Computed values

Formula & Symmetry & Case & Functional & Remark & Result & experiment \\
\hline
SrY2O4 & Fd-3m & - & DFT-r2SCAN & - & density ρ 4.68 g cm⁻³; formation energy with respect to competing phases 26 meV per atom; E$_{coh}$ per atom 6.66 eV/atom & SrY2O4 (Pnma): density = 5.28 g/cm³ (polycrystal, 298 K, 98.8% dense, geometric measurement) \\
Rb$_2$CF$_6$ & #113 & - & DFT-r2SCAN & - & formation energy from the elements -2.37 eV/atom & - \\
Al$_2$TeS$_2$ & #109 & point defect P$_{S}$ & r2SCAN+rVV10, against HSE06's band edges & - & position of the defect's donor level below E$_{CBM}$ 3.32 eV; E$_A$ − E$_V$ 0.83 eV; depth of the defect's deepest level from the nearer band edge 0.83 eV & - \\
threefold vacancy in HfO2, 6 nm on 3.3 nm of SiO2 & - & - & VASP (HSE06 single points, Freysoldt) & - & BE 0.000 eV; memory window width 4.73 V; common logarithm of the retention lifetime in seconds 7.85; log10 of the erase time in seconds 0.333 & - \\
Li- and S-doped ZnTe (N_Li = 10^19.8 cm⁻³, N_S = 10^17.5 cm⁻³, T$_{growth}$ = 1000 °C, anion share = 0.2) & - & - & VASP (PBEsol) & - & log10 p (cm^-3) 19.47; common logarithm of the compensating charge per cubic centimetre 19.04; log10 concentration at the solubility limit (at./cm³) 21.09; chemical-potential supersaturation -0.234 eV & - \\
TcO2 & P21/c & no spin & DFT-r2SCAN & - & density ρ 6.83 g cm⁻³; E$_{coh}$ per atom 5.61 eV/atom; total DOS at the Fermi energy 0.514 per eV per atom & TcO2 (P21/c): density = 6.9 g/cm³ \\
HfO2: polar orthorhombic HfO2 with 1 La and 2 O added, and 1 Hf removed, in charge state −1, structure c44312 & - & - & our DFT code (PBEsol) & - & energy referenced to the starting point 0.24 eV & - \\
DyRuSi & #129 & (001) facet & DFT-r2SCAN & - & work function φ 2.64 eV & - \\
LuNiGa4 & Cmcm & interstitial H & DFT-r2SCAN & - & interstitial hydrogen binding energy -0.63 eV; relaxation volume of one H interstitial 3.9 Å^3; change in total magnetic moment of the cell on adding one H atom 0.00 Bohr magnetons & - \\
Th3Cu4Sn4 & Immm & - & DFT-PBEsol & - & atomic volume 21.3 Å3/atom & - \\
CsRh$_2$Se$_2$ & #139 & - & DFT-PBE & - & total magnetic moment per atom 0.20 Bohr magnetons per atom & - \\
Li$_3$Ba$_4$AgP$_2$ & #160 & - & DFT-r2SCAN & - & largest atom-resolved magnetic moment 0.08 Bohr magnetons; magnetisation μ$_{0M}$ 0.04 T; modulus of the electron spin polarization P(E$_F$) 13 % & - \\
beta′-Ni$_2$TiAl & - & - & DFT-r2SCAN & - & density ρ 6.39 g cm⁻³; formation energy with respect to competing phases -53 meV per atom; E$_{coh}$ per atom 5.03 eV/atom; total DOS at the Fermi energy 0.83 per eV per atom & density = 6.38 g/cm³ (DO3) \\
LaPd2In & P63/mmc & (10-12) surface & DFT-r2SCAN & - & work function φ 3.50 eV & - \\
Na$_3$Ca$_2$TaO$_6$ & #70 & (103) facet & r2SCAN+rVV10 & - & E$_{surf}$ 0.94 J m-2 & - \\
Zr3Hg & Pm-3m & - & DFT-PBEsol & - & formation energy from the elements -0.22 eV/atom & - \\
Hf$_2$TiO$_3$ & #189 & - & DFT-r2SCAN & - & atomic volume 11.8 Å3/atom & - \\
Cs3SrSnCl7 & I4mm & - & DFT-HSE06 & - & calculated E$_g$^dir 2.19 eV & - \\
sodium-doped SnS with a dopant concentration of 10^19.4 cm⁻³, annealed at 350 °C after growth at 380 °C, an anion share of 1 and a hydrogen partial pressure of 10^−4 bar & - & - & VASP (PBEsol) & hydrogen from H2 or its compound with the anion, whichever gives it the lower chemical potential & log10 p (cm^-3) 19.51; log10 concentration at the solubility limit (at./cm³) 20.27; chemical-potential supersaturation -0.263 eV & - \\
ZrCu2Zn & Fm-3m & - & DFT-r2SCAN & - & density ρ 8.06 g cm⁻³; formation energy with respect to competing phases -3 meV per atom; E$_{coh}$ per atom 3.99 eV/atom; total DOS at the Fermi energy 0.31 per eV per atom & - \\
Sm$_2$Bi$_4$O$_9$ & #3 & - & DFT-r2SCAN & - & atomic volume 17.4 Å3/atom & - \\
KCu$_2$Au$_4$ & #123 & - & DFT-PBE & - & atomic volume 21.2 Å3/atom & - \\
Ca$_3$SiO$_4$I$_2$ & #2 & - & DFT-r2SCAN & - & formation energy from the elements -2.85 eV/atom & - \\
LuGeSbO$_6$ & #149 & - & DFT-HSE06 & - & calculated E$_g$^dir 5.46 eV & - \\